Computed values

Formula & Symmetry & System & Method & Result \\
\hline
Sn₂SiGeO₈ & Pmmm & +1% biaxial strain in the (001) plane & rigid-ion Morse (force field) & E_strain 3.654 meV/atom; avg. in-plane stress (+ = tension) 5.513 GPa \\
In7GaTeSe7 & P3m1 & +3.6% shear strain between [11-20] and [0001] & PBE+D3(BJ) & E_strain 1.175 meV/atom; shear stress component 0.345 GPa \\
CrMo₃O₁₂ & Pm & +1% uniaxial strain along [010] & r²SCAN+rVV10 & E_strain 0.803 meV/atom; applied uniaxial stress (σ > 0 for tension) 2.157 GPa \\
YPbPS & P4/mmm & -3% biaxial strain in the (001) plane & PBE & E_strain 29.71 meV/atom; avg. in-plane stress (+ = tension) -6.867 GPa \\
GaAlN2 & P3m1 & +2% biaxial strain in the (11-20) plane, other dimensions held & SevenNet-0 (machine-learned potential) & E_strain 11.69 meV/atom; avg. in-plane stress (+ = tension) 8.084 GPa \\
Nb₈CN₇ & C2/m & -1% uniaxial strain along [100] & PET-OMAD-S (machine-learned potential) & E_strain 1.360 meV/atom; applied uniaxial stress (σ > 0 for tension) -4.166 GPa \\
Ru₂HgSi & P4/mmm & +2.4% uniaxial strain along [110], other dimensions held & PET-MAD-S 1.6 (machine-learned potential) & E_strain 7.411 meV/atom; applied uniaxial stress (σ > 0 for tension) 6.477 GPa \\
Zn3In2S6 & P3m1 & +2.4% biaxial strain in the (0001) plane & PBE+D3 & E_strain 8.284 meV/atom; avg. in-plane stress (+ = tension) 2.373 GPa \\
Y₄MnCuTi₂O₁₂ & P-1 & -1.5% biaxial strain in the (001) plane & MACE-MPA-0 (machine-learned potential) & E_strain 4.281 meV/atom; avg. in-plane stress (+ = tension) -3.867 GPa \\
M'-YTaO4 & P2/c & -0.8% biaxial strain in the (001) plane & MACE-MPA-0 (machine-learned potential) & E_strain 1.113 meV/atom; avg. in-plane stress (+ = tension) -1.795 GPa \\
2H-silicon carbide & P6₃mc & -2.25% uniaxial strain along [11-20] & Tersoff (force field) & E_strain 7.496 meV/atom; applied uniaxial stress (σ > 0 for tension) -10.28 GPa \\
In₂Ga₅P₇ & R3m & -0.75% biaxial strain in the (0001) plane & PET-OMat-S (machine-learned potential) & E_strain 1.254 meV/atom; avg. in-plane stress (+ = tension) -1.201 GPa \\